Simulation summary

Crystal  System  Theory  Remark  Result
In-Ga-Zn oxide (amorphous, 2:3:1 metal atomic ratio)  O atom (bonded to 2 In, 1 Ga and 1 Zn at 1.93 to 2.21 Å), defect-free, quenched sample 5  r²SCAN  such values missed their lab check; a learned potential made the glass  C_Q(¹⁷O) -2.12 MHz; η_Q 0.78
amorphous In-Ga-Zn oxide (In:Ga:Zn = 3:2:1)  O atom (bonded to 3 In and 1 Ga; 2.90 Å from the defect) at interstitial H (charge -1; as H on metal; nearest metals In at 1.8 Å, Ga at 1.9 Å, Ga at 2.3 Å, In at 2.6 Å and Ga at 3.7 Å)  HSE06 on r2SCAN geometries  such values missed their lab check; a learned potential made the glass; usually not the lowest form at this charge; includes a lasting rearrangement of the glass  C_Q(¹⁷O) 3.31 MHz